Calculated properties

crystal  system  functional  remark  result
gaseous W(iPr)Cl5  name: pentachloro(isopropyl)tungsten  G0W0@ωB97X-D3(BJ)//ωB97X-D3(BJ)  not checked against measurements  EB of occupied level 13 (numbered from the HOMO, degenerate levels grouped) 15.9 eV; EB of occupied level 14 (numbered from the HOMO, degenerate levels grouped) 16.4 eV; EB of occupied level 15 (numbered from the HOMO, degenerate levels grouped) 19.7 eV; EB of occupied level 16 (numbered from the HOMO, degenerate levels grouped) 22.9 eV; EB of occupied level 17 (numbered from the HOMO, degenerate levels grouped) 24.3 eV; EB of occupied level 18 (numbered from the HOMO, degenerate levels grouped) 24.9 eV
diamond(111), with one H on each top C atom, after adsorbing 9.1 O per nm²  removal of one surface atom as CO2(g), 0.88 nm² supercell  HSE06//r2SCAN+rVV10  not checked against measurements; an upper bound  minimum removal energy over the sites sampled, any ligands coming from the surface 4.02 eV
MgF₂ (110) surface  reaction Mg* + 2 F* + CF3COOH(g) → Mg vacancy + MgF(CF3COO)(g) + HF(g) at a top Mg atom (originally bonded to 5 F), 1.58 nm² supercell  ωB97M-V//r2SCAN+rVV10  r2SCAN+rVV10 missed its lab check on which materials etch  total reaction energy per atom removed 5.53 eV
clean (100)-oriented TiN surface  surface Ti atom (bonded to 5 N, and to Cl of the adsorbate; 0.1 Å below the adsorbate-free surface's top heavy atom; one of 2 alike) beside the adsorbed product of the step TiCl3* → TiCl2* + Cl* (earlier: TiCl4 dissociates at its bond to Cl), coverage = 0.86/nm2  r2SCAN ΔSCF on r2SCAN+rVV10 geometries  its lab check passed, but had no case like this; the product may have lower forms  ΔBE(Ti 2p3/2) vs. the substrate peak 0.12 eV; initial-state Ti 2p3/2 chemical shift referenced to the substrate signal 0.18 eV; final-state (screening) contribution to the Ti 2p3/2 binding energy shift from the substrate line -0.06 eV
amorphous InGaZnO₄ surface with 6.9 OH groups per square nanometer  reaction O-H* + Sn(OMe)4 → O-Sn(OMe)3* + MeOH (first ligand exchange), cell area 1.16 nm²  r2SCAN+rVV10  one patch of a glass that a learned potential made  zero-point correction to the barrier height measured from the adsorbed reactants -0.08 eV; ZPE(TS) − ZPE(separated reactants) -0.05 eV; zero-point vibrational energy (ZPVE) correction to the adsorption energy prior to reaction 0.03 eV; change in zero-point energy from isolated reactants to isolated products 0.00 eV
H₃PO₄-assisted aqueous reaction SiF₃-OSi(NH₂)₃ + H2O (Si–O cleavage, Si oxynitride cluster model)  3 additional explicit water molecules, 1 M etchant, associative mechanism  LC-ωPBE-D3(BJ)/SMD//B3LYP-D4  this method missed its lab check; the change with temperature is unreliable; another of the molecules may react from a side branch more easily  log10 of the Eyring rate constant per bond (s⁻¹) at 80 °C and 1 M etchant 6.7; log10 of the Eyring rate constant per bond (s⁻¹) at 160 °C and 1 M etchant 7.6
a shorted capacitor of polar (Pca21) Hf0.5Zr0.5O2 (001) on Ti-ended TiN(111) and under Ta-ended TaN(111)  8 cation planes thick, ordered alloy, rock-salt TiN and rock-salt TaN strained to fit the film, abrupt single-domain model, polarization counted from cubic fluorite, at the bottom electrode  spin-polarized r2SCAN+rVV10 on geometries relaxed without spin  the same calculation in r2SCAN+rVV10 missed its lab check; an electrode reconstructed; includes any change in the interface's bonding  n-type Schottky barrier for P away from the electrode relative to P toward it 0.68 eV
the reaction Cu(hfac)(cod)* + H* → Cu(cod)* + Hhfac* on Al/Cu-terminated η2-CuAl(001) (axes b < c < a)  Hhfac: hexafluoroacetylacetone (enol), cod: 1,5-cyclooctadiene, hfac: hexafluoroacetylacetonate  optB88-vdW//rev-vdW-DF2  this method puts whole depositions too far uphill; an adsorbed state has a lower form, perhaps behind a barrier  reaction energy E_rxn, non-interacting separate adsorbates -0.18 eV